| formula | symmetry | functional | result |
|---|---|---|---|
| Rb3CmO4 | P2/c, #13 | r2SCAN | electrons per atom (filled shells, Rb 4p) 5.9; band centre from the valence band top (filled shells, Rb 4p) -10.72 eV; electrons per atom (filled shells, Cm 6d) 1.5; band centre from the valence band top (filled shells, Cm 6d) -2.84 eV; electrons per atom (filled shells, Cm 5f) 6.8; band centre from the valence band top (filled shells, Cm 5f) -2.16 eV |
| Ba2CaReO6 | Fm-3m | r2SCAN | electrons per atom (filled shells, Ba 5p) 5.9; band centre from the Fermi level (filled shells, Ba 5p) -13.32 eV; electrons per atom (filled shells, Re 5d) 4.0; band centre from the Fermi level (filled shells, Re 5d) -6.40 eV; electrons per atom (filled shells, O 2p) 5.1; band centre from the Fermi level (filled shells, O 2p) -4.45 eV |
| C8H7NO3S | P21/m, #11 | r2SCAN+rVV10 | electrons per atom (filled shells, N 2p) 3.5; band centre from the valence band top (filled shells, N 2p) -4.58 eV; electrons per atom (filled shells, S 3p) 1.7; band centre from the valence band top (filled shells, S 3p) -7.06 eV |
| CoKS3Ta | P21/m, #11 | r2SCAN | electrons per atom (filled shells, K 3p) 6.0; band centre from the Fermi level (filled shells, K 3p) -15.07 eV; electrons per atom (filled shells, Co 3d) 7.8; band centre from the Fermi level (filled shells, Co 3d) -2.51 eV; electrons per atom (filled shells, Ta 5d) 3.8; electrons per atom (filled shells, S 3p) 4.7 |
| CaOSrTe | P4/nmm, #129 | r2SCAN | electrons per atom (filled shells, O 2p) 5.4; band centre from the valence band top (filled shells, O 2p) -1.98 eV; electrons per atom (filled shells, Te 5s) 1.8; band centre from the valence band top (filled shells, Te 5s) -9.68 eV; electrons per atom (filled shells, Te 5p) 5.4; band centre from the valence band top (filled shells, Te 5p) -1.23 eV |
| CaLaO6Pu | P-31c, #163 | r2SCAN+U | electrons per atom (filled shells, La 5d) 1.0; band centre from the valence band top (filled shells, La 5d) -2.41 eV; electrons per atom (filled shells, La 4f) 0.2; band centre from the valence band top (filled shells, La 4f) -1.45 eV; electrons per atom (filled shells, Pu 6d) 1.6; band centre from the valence band top (filled shells, Pu 6d) -3.12 eV |
| Ag3Bi2K3 | R-3m, #166 | r2SCAN+rVV10 | electrons per atom (filled shells, Bi 6p) 4.3; band centre from the valence band top (filled shells, Bi 6p) -1.11 eV |
| ScPdGa3 | Pm-3m | r2SCAN | electrons per atom (filled shells, Sc 3d) 2.0; band centre from the Fermi level (filled shells, Sc 3d) -2.31 eV; electrons per atom (filled shells, Pd 4d) 9.2; band centre from the Fermi level (filled shells, Pd 4d) -4.14 eV; electrons per atom (filled shells, Ga 4s) 1.1; band centre from the Fermi level (filled shells, Ga 4s) -6.87 eV |